{"formula": "orthorhombic Mg3(BO3)2", "sg": "Pnnm, no. 58", "case": "boron vacancy (V_{B})", "xc": "r2SCAN with HSE06 band edges", "remark": "further charges may be stable", "transition level ε(2+/+) measured from the VBM [eV]": 0.30, "transition level ε(2+/+) measured down from the CBM [eV]": 6.96, "transition level ε(+/-) measured from the VBM [eV]": 2.51, "transition level ε(+/-) measured down from the CBM [eV]": 4.76, "transition level ε(-/2-) measured from the VBM [eV]": 3.49, "transition level ε(-/2-) measured down from the CBM [eV]": 3.78}
{"formula": "cubic Ag3NbS4", "sg": "P-43m, no. 215", "case": "phosphorus substituting for sulfur (P_{S})", "xc": "r2SCAN+rVV10 with HSE06 band edges", "transition level ε(0/-) measured from the VBM [eV]": 1.01, "transition level ε(0/-) measured down from the CBM [eV]": 1.54}
{"formula": "monoclinic MgV6O15", "sg": "Cm, no. 8", "case": "(010) slab, terminated by MgV6O15 over MgV6O15", "xc": "r2SCAN meta-GGA", "average surface stress (fxx + fyy)/2 (positive in tension) [N/m]": 1.3}
{"formula": "rhombohedral Ba2Mg(BO3)2", "sg": "R-3m, no. 166", "case": "magnesium vacancy (V_{Mg})", "xc": "DD-RSH-CAM", "transition level ε(2+/0) measured from the VBM [eV]": 1.10, "transition level ε(2+/0) measured down from the CBM [eV]": 7.36, "transition level ε(0/-) measured from the VBM [eV]": 1.88, "transition level ε(0/-) measured down from the CBM [eV]": 6.59, "transition level ε(-/2-) measured from the VBM [eV]": 2.13, "transition level ε(-/2-) measured down from the CBM [eV]": 6.34}